DFT results

Formula, Symmetry, Case, Functional, Remark, Result
amorphous gallium zinc oxide (2:1 Ga:Zn) with one O replaced by F, -, "for EF at the conduction band minimum and ½F2 and ½O2 reservoirs, at the oxygen site formerly bound to gallium at 1.89, 1.93 and 1.96 Å", DFT (r2SCAN), a learned potential made the glass; not checked against measurements; one site in one model, formation energy at charge +1 -0.80 eV
the aqueous cleavage of the Ge-Ge bond of Ge(GeH3)2F-GeH3 (a cluster model of germanium) by water, -, "3 further explicit waters, in pure water, direct path with no adduct", ωB97M-V/C-PCM//B3LYP-D4, this method missed its lab check, "reactant-complex free energy at 25 °C, referenced to the free reactants 18.1 kJ mol⁻¹; Gibbs energy of the transition state relative to the separated reactants (Ge-O forms, Ge-Ge breaks and H transfer, 25 °C) 162.6 kJ/mol; product-complex free energy at 25 °C, referenced to the free reactants 27.1 kJ mol⁻¹"
gas-phase reaction Si2H6 + NH3 → SiH2(SiH3)(NH2) + H2, -, -, transition-state theory on r2SCAN-D4//PBE0-D3(BJ), not checked against measurements; the barrier from the reactants' complex may be much higher, "log10(k′/s⁻¹), with k′ the pseudo-first-order rate constant at 100 Pa co-reactant and 200 °C -13.2; log10(k′/s⁻¹), with k′ the pseudo-first-order rate constant at 100 Pa co-reactant and 300 °C -10.3; log10(k′/s⁻¹), with k′ the pseudo-first-order rate constant at 100 Pa co-reactant and 400 °C -8.3"
gas-phase dissociative ionization e⁻ + Ni(CO)2(CNMe) → Ni(CO)(CNMe)⁺ + CO + 2 e⁻, -, CNMe: methyl isocyanide, r2SCAN-D4//ωB97X-D3(BJ), not checked against measurements; the double hybrid and the other functionals disagree, 0 K thermochemical limit for the reaction 8.81 eV
"the aqueous conversion of [InCl3(H2O)3] (distorted octahedral, singlet) to [InCl3(H2O)2] (trigonal bipyramidal, singlet)", -, balanced by liquid water, LC-ωPBE-D3(BJ)/SMD//B3LYP-D4 with no outer waters, not checked against measurements, Gibbs energy change under standard-state conditions at 25 °C -2.0 kJ mol⁻¹
Mo-terminated A15 Mo3Si(001) / 7 Cl atoms per nm² / Mo2Si-terminated A15 Mo3Si(001) junction, -, "stacking from bottom to top, close-packed rows parallel", DFT (r2SCAN), an idealized interface; a lower structure may exist, mean net Bader charge on interlayer Cl -0.64 e; d_min(Cl-Si) 3.13 angstrom; d_min(Cl-Mo) 2.36 angstrom
polar orthorhombic (Pca21) HfO2 with La on 6.25% of the cation sites and Ta on 6.25% of the cation sites, -, "single-domain (001) epitaxial film at -2% in-plane biaxial strain, single Hf28La2Ta2O64 SQS, 1 ∥ long axis, 3 ∥ polarization defined relative to the fluorite phase", DFT (PBEsol), not checked against measurements, e33 -0.90 C/m²; e31 -0.97 C/m²; e32 -1.29 C/m²; e15 -0.01 C/m²; e24 0.91 C/m²
gaseous Zr(NEt2)2⁺, -, "doublet, rearranged, cation of: bis(diethylamido)zirconium", ωB97X-D3(BJ), -, net atomic charge of zirconium in the Hirshfeld scheme 0.63 e; Hirshfeld spin density on Zr 0.92
gas-phase dissociative electron attachment e⁻ + InMe(SMe) → InMe + SMe⁻, -, -, B2GP-PLYP-D3(BJ)//ωB97X-D3(BJ), not checked against measurements, 0 K thermochemical limit for the reaction -0.18 eV
reaction Cu(acac)2* → Cu(CH3C(O)CHC(CH2)O)(acac)* + H* on Al-terminated θ-CuAl2(001) precovered with 21.9 Cu per nm², -, "1.83 nm² cell, acac: acetylacetonate", harmonic transition-state theory on r2SCAN+rVV10//rev-vdW-DF2, "the same calculation in rev-vdW-DF2 missed its lab check on clean surfaces' barriers; the surface itself rearranges; the layer rearranges into a lower form than its reference; an adsorbed state may be short-lived; it may split as it lands; counts from the reactant's rearranged layer; the top may be too high, as its layer is in a higher form than the reactant's; the layer is metastable; may be too fast, as any rise to the separated fragments isn't counted", base-10 logarithm of the forward reaction rate constant in s⁻¹ at 200 °C 4.1; base-10 logarithm of the forward reaction rate constant in s⁻¹ at 300 °C 5.4; base-10 logarithm of the forward reaction rate constant in s⁻¹ at 400 °C 6.4
reaction SiH4* → SiH3* + H* on Si-terminated CoSi2(111) precovered with 3.6 CO per nm², -, surface cell area 1.12 nm², optB88-vdW//rev-vdW-DF2, not checked against measurements, reaction energy with each species adsorbed separately -0.35 eV
hydroxylated m-ZrO2(-111) with 4.5 × 10¹⁴ bridging OH/cm², -, "reaction O-H* + HfI4 → O-HfI3* + HI, 1.33 nm² supercell", ωB97M-V//r2SCAN+rVV10, not checked against measurements; other bonds change too, E(adsorbed products) − E(separated reactants) -2.41 eV; reaction energy from the separated reactants to the separated products -1.87 eV; product desorption energy 0.54 eV
Pb solute at the Σ7(321)[-111] STGB of fcc Al, -, "most energetically favourable site, 1 impurity atom per 1.19 nm²", DFT (r2SCAN), -, d_min(Pb-Al) at the Pb solute 2.96 angstrom; Bader charge on the Pb solute atom -0.39 e; Voronoi volume VV of solute Pb 21.3 Å3
gaseous LuH, -, name: lutetium monohydride, ωB97X-D3(BJ), -, zero-point energy 0.094 eV; harmonic vibrational wavenumber 1523 cm-1
chlorine-passivated Si(100)-2×1 surface with one chlorine atom on each dimer atom, -, "etch step (*Ge)(*Si)(*SiCl)SiCl + HCl(g) → (*Ge)(*SiCl)SiCl2 + *SiH (HCl breaking the Si-Si back bond; Ge in place of one of the site's Si neighbours), 1.18 nm² surface cell", RPBE//r2SCAN+rVV10, r2SCAN+rVV10 missed its lab check on barriers; a higher saddle may lie on the way, "E(TS) − E(adsorbed reactants) 2.23 eV; transition-state energy relative to the separated reactants 2.30 eV; backward barrier 1.40 eV; Ea,overall (largest value of later-state energy minus earlier-state energy) 2.30 eV"
clean Cu(111), -, "reaction Ru(tmm)(CO)3 → Ru(CO)3* + tmm* (Ru(tmm)(CO)3 = tricarbonyl(trimethylenemethane)ruthenium) at a full inhibitor layer of 1-octanethiol (bound by OctSH → C8H17S* + ½ H2; 6.1 per nm²), less one molecule per cell,, lateral cell area 1.48 nm², under 10 Pa of gas", transition-state theory on rev-vdW-DF2//r2SCAN+rVV10, "not checked against measurements; from a constrained structure, not a true saddle; the inhibitors move aside, over an unknown barrier; with estimated vibrations", decadic logarithm of the rate coefficient in s⁻¹ for reaction out of the adsorbed state at 250 °C -22.0
bixbyite In2O3, -, "Al–H defect pair (Al_{In}–H_{i}), ground-state configuration in each charge state", DD-r2SCAN, not checked against measurements, "relaxation volume in charge state +1 with the Fermi level at the valence band maximum -7.9 Å3; relaxation volume (charge state +1, electron reservoir at the CBM) -2.2 Å3; lowest (most negative or least positive) strain derivative of the formation energy among defect orientations, (001) biaxial tension, charge state +1, Fermi level at the valence band maximum 67 meV/%; (dE_f/dε_∥)_max over orientations, (001) biaxial strain, tension positive, q = +1, EF = E_VBM 121 meV/%; rate of change of the formation energy with uniaxial-stress tensile strain along [110], q = +1, Fermi energy at the valence band edge, lowest value over orientations 15 meV/%; max ∂E_form/∂ε for [110] uniaxial stress, tension positive, maximum taken over orientations, charge state q = +1, εF = VBM 53 meV/%"
cubic InPd3, Pm-3m, "monocrystalline with (110) top facet, current flow along [001], zero surface specularity", r2SCAN + a Boltzmann size-effect model, not checked against measurements; its bulk resistivity comes from a calculation that missed its lab check, square-wire resistivity at 295 K and 5 nm linewidth 32.1 micro-ohm cm; square-wire resistivity at 295 K and 10 nm linewidth 21.3 micro-ohm cm; square-wire resistivity at 295 K and 20 nm linewidth 15.5 micro-ohm cm
a-InGaZnO (In:Ga:Zn = 1:2:1), -, "O atom (bonded to 1 In, 1 Ga and 2 Zn at 1.91 to 2.27 Å), pristine structure from quench run 3", HSE06 on r2SCAN geometries, such values missed their lab check; a learned potential made the glass, C_Q(¹⁷O) 3.77 MHz
monoclinic AgBi6S9, C2/m, "r2SCAN cell and atomic positions, with c > a > b", r2SCAN+SOC + Boltzmann transport with a constant relaxation time, "the same calculation in r2SCAN missed its lab check on Hall coefficients for a constant mean free path; without dispersion, so weakly bound layers or chains may lie too far apart; a component's sign depends on the scattering that is assumed; so anisotropic that a polycrystal's value can lie far from the mean; numerically unsure, as it hardly conducts in one direction", "ordinary ⟨RH⟩ (295 K, B → 0, orientation average) -18.6 ×10⁻¹⁰ m³/C"
GaN, -, "Na atom occupying a Ga lattice site (Na_{Ga}), spin magnetic moments of 2 and 1 μB in charge states 0 and -1, respectively", HISS, "such barriers missed their lab check, and real ones can be far lower", Marcus barrier for conduction-band electron capture by the 0 charge state 1.55 eV; Marcus barrier height for hole trapping at the defect with charge -1 0.10 eV
the gas-phase dissociative ionization e⁻ + LaCl2(SH) → LaCl2 + SH⁺ + 2 e⁻, -, -, PBE0-D3(BJ)//ωB97X-D3(BJ), not checked against measurements, 0 K thermochemical limit for the reaction 14.28 eV
the reaction Rh(EtCp)* + O* → Rh* + cyclo[C(CH2CH3)(O)CHCHCHCH]* on Rh(111), -, -, harmonic transition-state theory on rev-vdW-DF2, "this method missed its lab check on barriers; the saddle is only one stage's, and another may be higher; a much lower path may exist; DFT didn't follow the whole path", "log10 of the forward rate coefficient in s⁻¹ per surface site at 200 °C, for unit coverages of the reactants -6.8; log10 of the forward rate coefficient in s⁻¹ per surface site at 300 °C, for unit coverages of the reactants -3.5; log10 of the forward rate coefficient in s⁻¹ per surface site at 400 °C, for unit coverages of the reactants -1.2; log10 kb (s⁻¹ per site, unit coverages) at 300 °C 7.8"
clean Co(0001), -, "surface Co atom (bonded to 9 Co, and to O of the adsorbate; 0.1 Å above the adsorbate-free surface's top heavy atom; one of 2 alike) beside intact adsorbed MeCHO, adsorbed at a surface density of 1.19 × 10¹⁴ per cm²", r2SCAN+rVV10, -, shortest Co-Co bond distance 2.42 angstrom; length of the longest cobalt–cobalt bond 2.56 angstrom; surface–adsorbate Co–O bond length 2.02 angstrom